Relaxed structures from a DFT study of Zn on Hf's site near the interface of amorphous HfO2 on amorphous InGaZn4O7

They can include metastable forms and reference structures, such as a clean host or a free molecule. Learned potentials proposed many of the starting structures, and made any amorphous part.

A periodic cell (Ga11Hf39In11O157Zn45, charge +2), relaxed in HSE06:
263
Lattice="11 0 0 0 11 0 0 0 26.5684" pbc="T T T"
O 4.36 8.604 0.103
O 0.003 7.137 0.499
O 2.938 6.493 0.594
O 9.707 9.477 0.788
In 1.387 2.531 0.866
O 6.762 8.904 0.883
Zn 7.358 7.041 1.058
O 1.894 10.011 1.101
Zn 0.033 10.827 1.131
O 6.147 5.518 1.281
Zn 5.894 1.764 1.357
O 1.28 4.495 1.437
Zn 2.874 8.35 1.419
In 7.949 10.455 1.549
O 5.192 10.932 1.528
Zn 4.393 6.004 1.935
Zn 3.343 0.091 2.115
O 10.824 1.563 2.073
Zn 10.152 7.841 2.139
O 7.799 1.384 2.244
O 2.562 1.833 2.464
O 5.328 3.2 2.492
Zn 5.539 9.085 2.486
O 8.842 4.083 2.69
Zn 6.853 4.334 2.69
Ga 9.242 2.327 2.806
O 8.419 7.203 2.756
O 4.179 7.8 2.849
Zn 1.447 5.167 3.2
O 3.434 5.41 3.588
O 0.077 6.49 3.645
O 7.021 9.909 3.56
In 3.709 3.191 3.706
Zn 0.951 1.837 3.77
O 10.24 9.163 3.879
O 3.904 10.582 3.988
In 9.004 5.662 4.124
Zn 5.729 0.184 4.373
O 1.704 3.528 4.423
Zn 8.193 8.624 4.403
O 9.912 1.859 4.53
O 7.039 4.851 4.603
Ga 3.578 7.034 4.591
O 2.142 8.344 4.563
Zn 10.096 10.916 4.744
Ga 0.354 7.933 4.769
O 4.991 2.071 5.016
O 1.221 0.286 5.14
Ga 2.691 10.015 5.186
Zn 6.338 3.353 5.528
O 8.251 7.153 5.664
O 5.022 7.393 5.67
Zn 1.03 4.657 5.925
O 10.025 4.94 5.863
Zn 9.539 3.046 6.129
Zn 6.483 6.133 6.059
O 8.869 10.396 6.134
O 2.358 6.08 6.267
O 5.978 10.842 6.37
O 0.037 7.917 6.576
Ga 1.139 1.317 6.71
Zn 5.351 8.969 6.746
Zn 4.64 1.309 6.757
O 7.742 2.409 6.76
O 5.364 4.53 6.915
O 3.255 9.47 6.892
Ga 7.653 0.493 6.961
O 0.437 2.976 6.96
In 9.442 6.53 7.331
O 2.827 1.098 7.419
Zn 10.152 9.554 7.385
Zn 3.687 5.287 7.486
Zn 1.955 7.643 7.561
O 0.058 0.292 7.792
O 7.646 5.495 8.033
O 6.33 8.317 8.363
O 5.228 2.029 8.488
In 6.583 3.648 8.456
Ga 2.637 10.429 8.488
O 7.672 0.249 8.771
Zn 0.62 3.865 8.768
O 10.631 5.539 8.784
O 9.353 8.387 8.778
O 2.595 4.132 8.885
O 3.462 6.868 8.875
O 1.423 9.063 8.867
Zn 3.301 2.34 9.21
Zn 4.615 8.331 9.419
Ga 0.224 0.903 9.533
Zn 5.746 0.54 9.592
In 6.747 6.444 9.63
O 4.19 10.229 9.596
O 2.034 0.735 9.847
In 7.683 9.35 9.827
O 10.77 2.587 9.97
O 5.353 4.893 10.059
In 10.861 8.923 10.294
In 3.295 5.459 10.447
O 7.369 3.103 10.472
Ga 10.232 5.878 10.52
O 10.086 10.88 10.506
Zn 8.265 1.339 10.56
O 6.046 7.998 10.854
O 4.045 2.071 11.028
O 8.386 6.1 10.956
O 0.456 7.123 11.102
O 6.881 10.985 11.107
Zn 5.544 3.314 11.374
In 3.347 0.006 11.501
O 8.901 8.859 11.551
Zn 8.38 4.256 11.756
O 10.389 4.558 11.828
Zn 10.784 2.631 11.935
O 1.609 9.845 11.964
O 2.338 4.527 12.085
O 3.657 6.934 12.106
Zn 1.967 7.957 12.173
Zn 9.357 10.564 12.399
O 9.11 1.587 12.459
Zn 2.744 2.674 12.54
Ga 5.146 7.985 12.497
Zn 8.224 7.388 12.615
O 4.69 9.778 12.653
Zn 6.385 10.843 12.961
O 5.046 3.997 13.165
Zn 0.303 5.643 13.22
O 0.998 1.82 13.271
O 3.723 1.091 13.421
Zn 3.459 5.268 13.506
O 6.398 7.021 13.487
Zn 0.986 10.768 13.636
O 8.141 4.128 13.703
O 6.589 1.671 13.775
O 1.257 7.287 13.828
O 9.492 6.631 13.918
Ga 8.351 2.291 14.049
Zn 6.401 5.03 14.118
O 7.284 9.534 14.143
O 10.128 10.115 14.144
Zn 10.526 8.178 14.586
Zn 4.003 10.38 14.584
Hf 4.825 2.305 14.658
O 10.959 4.418 14.773
O 2.904 3.21 14.882
O 4.48 8.397 14.917
O 2.13 9.896 14.952
Hf 0.903 2.672 15.211
O 3.172 5.941 15.303
O 9.701 1.996 15.359
Hf 2.454 7.865 15.448
Hf 9.23 5.269 15.455
Hf 6.312 7.879 15.528
Hf 8.508 10.191 15.58
O 7.245 6.03 15.706
O 5.251 3.94 15.883
O 4.72 0.737 16.006
O 9.039 8.355 16.113
O 7.451 0.904 16.196
O 0.616 7.865 16.285
O 8.091 3.829 16.357
O 1.282 1.222 16.6
O 6.735 9.471 16.689
Hf 3.322 4.569 16.758
O 1.524 3.683 16.96
Zn 1.868 10.398 16.986
O 5.34 6.801 17.108
O 9.797 10.717 17.241
Hf 8.677 2.103 17.315
O 2.901 8.728 17.279
Hf 6.513 4.858 17.405
O 9.792 5.808 17.368
Hf 5.966 0.143 17.507
Hf 10.284 7.768 17.731
O 10.198 0.811 18.066
O 2.85 6.022 18.172
O 4.767 4.188 18.31
Hf 1.024 2.238 18.41
O 10.205 3.174 18.406
Hf 4.117 7.692 18.449
O 7.534 3.29 18.629
O 7.666 0.621 18.719
O 4.932 9.796 18.699
O 2.35 0.327 18.79
O 7.522 5.936 18.812
O 8.656 8.581 18.81
O 0.139 9.388 18.76
O 5.202 1.514 19.103
O 2.298 3.596 19.328
Hf 9.144 4.78 19.298
O 0.465 6.956 19.389
Hf 9.374 10.438 19.518
O 5.607 7.384 19.858
Hf 4.2 3.18 20.009
Hf 1.839 5.531 19.994
O 2.341 10.486 19.964
Hf 7.625 7.63 20.223
O 2.939 7.565 20.295
Hf 4.466 10.933 20.307
O 0.766 1.81 20.431
Hf 7.247 2.004 20.431
Hf 1.061 8.686 20.382
O 10.926 4.612 20.6
O 9.083 1.168 20.709
O 9.004 6.338 20.804
O 8.559 3.675 20.902
O 5.87 3.458 21.041
O 10.88 10.323 21.04
O 3.564 4.972 21.092
O 8.407 9.477 21.148
O 6.24 0.365 21.205
O 3.448 1.501 21.175
Hf 10.261 2.645 21.467
Hf 4.716 7.409 21.676
O 4.654 9.48 21.755
Hf 1.661 0.559 21.851
O 10.833 7.935 22.024
O 6.709 8.039 22.145
O 1.406 5.979 22.199
O 1.911 9.465 22.232
Hf 10.237 5.812 22.346
O 5.764 5.903 22.618
O 7.452 2.254 22.685
Hf 9.786 9.811 22.744
Hf 6.456 10.071 22.746
O 10.934 1.17 22.843
Hf 6.603 4.071 22.902
O 1.895 3.181 23.022
O 10.392 3.87 23.124
Hf 3.02 4.728 23.08
O 3.487 7.167 23.271
O 8.325 5.498 23.351
Hf 1.471 7.808 23.379
O 8.226 10.836 23.503
O 4.67 3.531 23.609
O 8.804 8.306 23.804
O 2.284 0.702 23.868
Hf 7.126 7.059 24.063
O 5.654 0.459 24.153
O 10.987 6.676 24.448
O 0.066 9.494 24.427
Hf 0.566 2.393 24.464
O 5.936 8.8 24.469
Hf 7.697 1.497 24.616
Hf 4.037 1.902 24.773
Zn 9.211 4.109 24.828
O 9.527 2.037 24.939
O 7.276 3.618 24.899
O 2.531 5.578 24.87
O 2.269 8.455 25.127
O 5.631 6.113 25.226
Hf 3.927 7.14 25.401
Hf 1.936 10.427 25.462
O 2.408 2.759 25.626
Hf 9.892 8.073 25.571
O 0.023 4.03 25.711
O 3.747 0.134 25.882
O 8.254 6.964 25.87
O 0.682 0.894 26.106
Hf 5.564 10.13 26.055
O 5.24 2.54 26.212
Zn 5.955 4.388 26.197
O 7.27 0.314 26.259
Hf 1.106 5.624 26.34

A periodic cell (Ga11Hf39In11O157Zn45, charge +1, net moment 1 μB), relaxed in HSE06:
263
Lattice="11 0 0 0 11 0 0 0 26.5684" pbc="T T T"
O 4.383 8.561 0.108
O 10.941 7.078 0.529
O 2.933 6.435 0.63
In 1.503 2.465 0.81
O 9.72 9.466 0.846
O 6.766 8.932 0.903
Zn 0.182 10.748 1.019
Zn 7.337 7.065 1.093
O 6.16 5.51 1.302
Zn 5.892 1.751 1.407
O 1.295 4.424 1.437
Zn 2.854 8.34 1.408
In 7.987 10.475 1.533
O 5.148 10.938 1.499
O 1.849 9.922 1.556
O 10.884 1.552 1.984
Zn 4.414 6 1.952
Zn 3.317 0.029 2.183
O 7.831 1.398 2.241
Zn 10.178 7.894 2.167
O 2.634 1.844 2.455
Zn 5.541 9.129 2.494
O 5.404 3.189 2.577
Ga 9.316 2.325 2.724
O 8.897 4.085 2.67
Zn 6.918 4.332 2.687
O 8.438 7.206 2.766
O 4.232 7.788 2.85
Zn 1.477 5.136 3.186
O 3.455 5.406 3.607
O 0.124 6.474 3.65
O 7.056 9.932 3.56
Zn 0.99 1.822 3.699
In 3.743 3.189 3.723
O 10.26 9.134 3.914
O 3.994 10.557 4.03
In 9.052 5.664 4.106
Zn 5.794 0.2 4.399
O 1.735 3.504 4.426
Zn 8.213 8.617 4.379
O 9.969 1.851 4.469
O 7.096 4.853 4.607
Ga 3.643 7.05 4.563
O 2.194 8.322 4.612
Zn 10.138 10.913 4.702
Ga 0.404 7.917 4.771
O 5.024 2.06 5.036
O 1.276 0.282 5.107
Ga 2.736 10.009 5.18
Zn 6.369 3.352 5.493
O 8.281 7.162 5.658
O 5.054 7.381 5.691
O 10.05 4.931 5.847
Zn 1.055 4.65 5.912
Zn 9.575 3.033 6.07
Zn 6.526 6.129 6.055
O 8.925 10.43 6.125
O 2.361 6.053 6.312
O 6.028 10.843 6.395
O 0.069 7.91 6.577
Ga 1.186 1.319 6.662
O 7.78 2.415 6.74
Zn 4.678 1.298 6.767
Zn 5.373 8.972 6.75
Ga 7.702 0.507 6.949
O 0.458 2.961 6.937
O 5.377 4.515 6.895
O 3.312 9.494 6.893
In 9.469 6.532 7.305
O 2.861 1.121 7.411
Zn 10.185 9.551 7.356
Zn 3.716 5.286 7.493
Zn 1.988 7.626 7.559
O 0.141 0.266 7.758
O 7.651 5.515 8.002
In 6.601 3.657 8.422
O 6.356 8.34 8.371
O 5.258 2.026 8.499
Ga 2.676 10.443 8.47
Zn 0.648 3.865 8.729
O 10.664 5.54 8.74
O 7.728 0.26 8.763
O 9.394 8.392 8.765
O 2.613 4.144 8.906
O 3.509 6.882 8.881
O 1.491 9.056 8.855
Zn 3.334 2.355 9.197
Ga 0.275 0.908 9.484
Zn 4.641 8.352 9.46
Zn 5.791 0.524 9.572
In 6.74 6.46 9.6
O 4.228 10.255 9.587
O 2.079 0.755 9.838
In 7.717 9.341 9.817
O 10.765 2.58 9.905
O 5.361 4.904 10.037
In 10.928 8.922 10.261
O 7.379 3.12 10.417
O 10.154 10.866 10.448
Zn 8.286 1.363 10.463
In 3.308 5.488 10.46
Ga 10.271 5.891 10.468
O 8.424 6.111 10.884
O 6.069 7.986 10.868
O 4.051 2.137 11.038
O 0.504 7.116 11.065
O 6.932 10.992 11.095
Zn 5.57 3.362 11.362
In 3.385 0.025 11.495
O 8.934 8.876 11.534
Zn 8.415 4.263 11.659
O 10.412 4.556 11.758
Zn 10.806 2.631 11.868
O 1.649 9.827 11.902
O 2.285 4.612 12.105
O 3.696 6.922 12.103
Zn 2.027 7.956 12.141
O 9.105 1.61 12.342
Zn 9.416 10.614 12.289
Zn 2.772 2.697 12.478
Zn 8.276 7.358 12.521
Ga 5.159 7.976 12.558
O 4.74 9.778 12.574
Zn 6.388 10.843 12.936
Zn 0.504 5.556 13.095
O 1.012 1.804 13.175
O 5.126 4.055 13.158
O 3.786 1.034 13.415
O 6.52 7.068 13.446
O 8.16 4.121 13.596
Zn 3.484 5.216 13.592
Zn 1.056 10.806 13.554
O 6.559 1.66 13.777
O 1.285 7.269 13.782
Ga 8.294 2.29 13.911
O 9.52 6.649 13.871
O 10.204 10.084 14.006
Zn 6.448 5.104 14.056
O 7.177 9.668 14.342
Zn 10.566 8.168 14.446
O 2.967 3.252 14.487
Zn 4.125 10.337 14.544
Hf 4.836 2.303 14.69
O 10.951 4.306 14.651
O 4.536 8.315 14.75
O 2.203 9.956 14.868
Hf 1.155 2.783 15.09
O 9.372 1.563 15.234
Hf 9.246 5.237 15.319
O 3.102 5.977 15.359
Hf 2.469 7.919 15.396
Hf 8.697 10.43 15.438
Hf 6.489 7.927 15.504
O 7.301 6 15.652
O 4.653 0.755 16.041
O 5.182 3.903 15.96
O 8.744 8.526 16.117
O 8.153 3.743 16.226
O 0.543 8.082 16.181
O 7.338 0.653 16.364
O 1.085 1.317 16.429
O 1.821 3.725 16.831
Zn 2.053 10.567 16.811
Hf 3.47 4.896 17.037
O 5.323 6.579 16.981
O 5.954 9.14 17.018
O 9.769 5.919 17.127
O 2.958 8.812 17.168
Hf 8.617 2.053 17.258
O 9.771 10.618 17.31
Hf 6.612 4.76 17.385
Hf 5.815 0.13 17.65
Hf 10.209 7.869 17.631
O 10.144 0.776 18.093
O 10.186 3.3 18.151
Hf 4.484 7.965 18.174
O 2.327 0.811 18.287
Hf 1.031 2.426 18.34
O 7.243 2.978 18.376
O 4.877 4.308 18.44
O 2.989 6.324 18.369
O 7.55 0.398 18.84
O 7.661 5.841 18.789
O 8.601 8.537 18.841
O 0.112 9.223 18.901
O 4.739 9.912 18.957
O 0.173 6.577 19.149
O 5.141 1.516 19.2
Hf 9.537 5.052 19.215
O 2.296 3.814 19.268
Hf 9.303 10.416 19.576
O 5.566 7.391 19.831
Hf 4.2 3.275 20.045
Hf 1.79 5.664 20.105
Hf 7.21 1.994 20.327
Hf 7.611 7.575 20.26
O 0.62 1.977 20.36
O 8.61 3.657 20.455
Hf 1.119 8.921 20.547
O 2.394 10.455 20.519
Hf 4.384 0.009 20.554
O 9.014 1.14 20.688
O 10.928 4.617 20.745
O 2.659 7.556 20.716
O 8.987 6.354 20.933
O 5.888 3.432 21.088
O 10.841 10.411 21.115
O 3.39 1.726 21.16
O 3.553 4.99 21.205
O 8.36 9.457 21.218
O 6.206 0.468 21.379
Hf 10.048 2.709 21.5
Hf 4.662 7.348 21.68
Hf 1.589 0.866 21.798
O 4.679 9.44 21.863
O 10.942 7.937 22.047
O 6.681 7.971 22.144
O 1.365 5.854 22.317
Hf 10.177 5.841 22.488
O 7.777 2.453 22.641
O 5.759 5.865 22.622
Hf 6.551 9.997 22.714
O 1.685 3.126 22.85
Hf 9.87 9.808 22.846
O 10.838 1.183 22.913
O 1.637 9.633 22.906
Hf 6.522 4.034 22.961
Hf 2.892 4.578 23.12
O 10.267 3.889 23.186
O 8.254 5.442 23.447
O 3.564 7.233 23.366
Hf 1.532 7.635 23.439
O 8.265 10.836 23.512
O 4.593 3.449 23.608
O 2.422 0.921 23.718
O 8.824 8.219 23.763
Hf 7.088 7.044 24.081
O 5.706 0.547 24.192
Hf 0.476 2.443 24.481
O 10.94 6.682 24.463
O 6.042 8.854 24.488
Hf 7.733 1.459 24.612
O 10.788 9.632 24.698
Hf 4.057 1.831 24.829
O 2.424 5.628 24.823
Zn 9.1 4.099 24.893
Hf 1.845 10.389 24.909
O 7.157 3.518 24.951
O 9.515 2.045 25.099
O 5.587 6.073 25.236
O 2.144 8.381 25.241
O 2.364 2.881 25.512
Hf 3.891 7.104 25.457
Hf 9.841 8.062 25.63
O 10.945 4.079 25.718
O 3.644 10.979 25.737
O 8.181 6.976 25.893
O 0.834 0.832 25.997
Hf 5.537 10.134 26.059
O 7.261 0.333 26.272
Zn 5.889 4.357 26.253
O 5.078 2.561 26.361
Hf 1.071 5.598 26.385

A periodic cell (Ga11Hf39In11O157Zn45, charge +1, net moment 1 μB), relaxed in HSE06:
263
Lattice="11 0 0 0 11 0 0 0 26.5684" pbc="T T T"
O 4.367 8.562 0.092
O 10.932 7.072 0.518
O 2.912 6.443 0.631
In 1.48 2.472 0.799
O 6.746 8.931 0.91
O 9.709 9.458 0.864
Zn 0.153 10.755 1.033
Zn 7.322 7.068 1.097
O 6.148 5.509 1.305
Zn 5.882 1.75 1.404
O 1.269 4.427 1.425
Zn 2.843 8.343 1.403
O 1.844 9.932 1.505
In 7.974 10.47 1.538
O 5.136 10.94 1.489
Zn 4.401 6.006 1.947
O 10.866 1.555 1.989
Zn 3.304 0.038 2.164
O 7.817 1.396 2.245
Zn 10.168 7.884 2.164
O 2.616 1.85 2.445
Zn 5.522 9.139 2.497
O 5.396 3.185 2.58
Ga 9.299 2.325 2.731
O 8.884 4.086 2.672
Zn 6.905 4.334 2.69
O 8.426 7.205 2.768
O 4.216 7.793 2.846
Zn 1.465 5.141 3.172
O 3.442 5.409 3.601
O 0.114 6.482 3.645
O 7.041 9.933 3.565
Zn 0.978 1.827 3.697
In 3.73 3.189 3.718
O 10.248 9.14 3.918
O 3.981 10.562 4.016
In 9.042 5.664 4.107
Zn 5.78 0.205 4.403
O 1.723 3.511 4.417
Zn 8.202 8.617 4.376
O 9.956 1.855 4.474
O 7.086 4.855 4.61
Ga 3.631 7.053 4.561
O 2.183 8.328 4.611
Zn 10.126 10.917 4.706
Ga 0.393 7.923 4.772
O 5.009 2.065 5.04
O 1.27 0.289 5.106
Ga 2.73 10.015 5.177
Zn 6.356 3.355 5.497
O 8.272 7.164 5.659
O 5.044 7.385 5.687
O 10.045 4.935 5.846
Zn 1.05 4.655 5.907
Zn 9.568 3.037 6.074
Zn 6.516 6.134 6.054
O 8.915 10.438 6.132
O 2.355 6.059 6.312
O 6.018 10.848 6.398
O 0.061 7.915 6.579
Ga 1.182 1.322 6.664
O 7.772 2.421 6.746
Zn 4.672 1.305 6.774
Zn 5.365 8.974 6.754
O 0.455 2.965 6.935
O 5.373 4.521 6.9
O 3.307 9.501 6.889
Ga 7.691 0.513 6.957
In 9.462 6.534 7.306
O 2.855 1.126 7.417
Zn 10.174 9.557 7.356
Zn 3.712 5.293 7.493
Zn 1.984 7.631 7.561
O 0.137 0.269 7.76
O 7.649 5.518 8.006
In 6.6 3.663 8.427
O 6.35 8.342 8.374
O 5.256 2.031 8.507
Ga 2.678 10.447 8.473
Zn 0.651 3.871 8.725
O 10.656 5.538 8.738
O 7.718 0.266 8.771
O 9.382 8.399 8.766
O 2.615 4.149 8.91
O 3.509 6.887 8.882
O 1.491 9.062 8.857
Zn 3.332 2.358 9.207
Ga 0.278 0.912 9.486
Zn 4.642 8.354 9.469
Zn 5.785 0.532 9.588
In 6.744 6.466 9.604
O 4.227 10.256 9.591
O 2.08 0.756 9.845
In 7.71 9.348 9.829
O 10.78 2.587 9.908
O 5.366 4.908 10.038
In 10.916 8.928 10.252
O 7.384 3.129 10.427
O 10.151 10.873 10.447
Zn 8.282 1.366 10.467
In 3.316 5.49 10.459
Ga 10.276 5.893 10.47
O 8.43 6.115 10.889
O 6.081 7.996 10.878
O 4.055 2.14 11.046
O 0.513 7.124 11.036
O 6.931 10.997 11.11
Zn 5.574 3.367 11.364
In 3.383 0.023 11.505
O 8.942 8.883 11.542
Zn 8.421 4.272 11.673
O 10.423 4.561 11.765
Zn 10.82 2.634 11.869
O 1.646 9.838 11.925
O 2.301 4.606 12.112
O 3.708 6.928 12.089
Zn 2.037 7.962 12.103
O 9.117 1.62 12.334
Zn 9.431 10.623 12.295
Zn 2.774 2.689 12.495
Zn 8.27 7.362 12.519
Ga 5.16 7.987 12.571
O 4.734 9.786 12.586
Zn 6.371 10.842 12.953
Zn 0.563 5.513 13.087
O 1.011 1.812 13.194
O 5.147 4.062 13.162
O 3.785 1.038 13.421
O 6.523 7.067 13.452
O 8.181 4.137 13.617
Zn 3.506 5.209 13.597
Zn 1.072 10.816 13.598
O 1.311 7.239 13.731
O 6.575 1.658 13.782
Ga 8.304 2.3 13.889
O 9.508 6.676 13.885
O 10.199 10.095 14.02
Zn 6.471 5.109 14.082
Zn 10.613 8.18 14.358
O 7.185 9.668 14.367
O 2.976 3.251 14.506
Zn 4.065 10.38 14.613
Hf 4.85 2.317 14.684
O 10.962 4.314 14.673
O 4.556 8.331 14.741
O 2.168 9.96 14.933
Hf 1.16 2.778 15.119
O 9.351 1.574 15.233
Hf 9.289 5.294 15.348
Hf 2.501 7.927 15.346
O 3.123 5.971 15.356
Hf 6.505 7.942 15.502
Hf 8.694 10.431 15.463
O 7.331 6.032 15.677
O 4.705 0.778 16.022
O 5.217 3.914 15.952
O 0.555 8.035 16.088
O 8.182 3.81 16.247
O 8.757 8.542 16.174
O 7.367 0.648 16.444
O 1.001 1.326 16.461
O 1.839 3.724 16.849
Hf 3.485 4.9 17.041
O 5.319 6.54 16.991
O 5.969 9.121 17.039
O 2.973 8.707 17.146
Zn 1.713 10.304 17.11
Hf 8.634 2.124 17.225
O 9.866 5.93 17.19
Hf 6.604 4.764 17.397
O 9.708 10.59 17.375
Hf 10.296 7.899 17.606
Hf 5.78 0.13 17.658
O 10.072 0.782 18.113
O 2.343 0.817 18.21
O 10.185 3.305 18.163
Hf 4.496 7.939 18.174
Hf 1.038 2.409 18.34
O 7.233 2.946 18.373
O 4.872 4.269 18.446
O 3.009 6.285 18.422
O 0.516 9.316 18.53
O 7.661 5.85 18.79
O 7.437 0.313 18.947
O 4.696 9.895 18.937
O 8.812 8.497 18.957
O 5.103 1.501 19.211
Hf 9.516 5.051 19.242
O 2.291 3.785 19.299
O 0.267 6.82 19.292
Hf 9.183 10.472 19.578
O 5.591 7.392 19.838
Hf 4.176 3.231 20.049
Hf 1.818 5.647 20.142
O 0.623 1.907 20.345
Hf 7.627 7.575 20.288
Hf 7.174 1.988 20.364
O 8.619 3.646 20.438
Hf 1.057 8.793 20.352
O 2.376 10.336 20.521
Hf 4.357 10.955 20.558
O 8.989 1.149 20.717
O 10.953 4.624 20.684
O 2.652 7.547 20.782
O 8.967 6.32 20.958
O 10.783 10.274 20.974
O 5.864 3.43 21.092
O 3.35 1.658 21.16
O 3.554 4.984 21.222
O 8.259 9.481 21.227
O 6.155 0.472 21.409
Hf 10.088 2.7 21.467
Hf 4.667 7.31 21.682
Hf 1.575 0.747 21.783
O 4.69 9.4 21.862
O 10.93 7.911 22.02
O 6.688 7.925 22.158
O 1.356 5.831 22.333
Hf 10.168 5.854 22.527
O 7.728 2.431 22.633
O 5.748 5.839 22.645
Hf 6.568 9.973 22.696
O 1.66 3.123 22.834
Hf 9.906 9.779 22.827
O 10.818 1.129 22.856
O 1.51 9.693 22.932
Hf 6.5 4.011 22.984
O 10.259 3.875 23.144
Hf 2.878 4.553 23.137
O 3.57 7.243 23.37
Hf 1.548 7.659 23.373
O 8.255 5.42 23.481
O 8.28 10.804 23.509
O 4.577 3.42 23.605
O 2.368 0.919 23.731
O 8.855 8.178 23.731
Hf 7.086 7.032 24.095
O 5.703 0.537 24.209
Hf 0.482 2.413 24.447
O 10.965 6.694 24.447
O 6.066 8.851 24.486
Hf 7.729 1.425 24.596
O 10.737 9.663 24.73
Hf 4.045 1.812 24.835
O 2.445 5.603 24.835
Zn 9.097 4.061 24.881
Hf 1.809 10.388 24.943
O 7.143 3.489 24.961
O 9.517 2.033 25.055
O 5.579 6.069 25.247
O 2.123 8.375 25.203
O 2.353 2.873 25.497
Hf 3.877 7.098 25.453
Hf 9.845 8.063 25.624
O 10.952 4.067 25.68
O 3.631 10.968 25.73
O 8.173 7 25.899
O 0.81 0.844 26.011
Hf 5.534 10.13 26.051
O 7.264 0.325 26.273
Zn 5.877 4.347 26.258
O 5.048 2.56 26.368
Hf 1.063 5.595 26.364
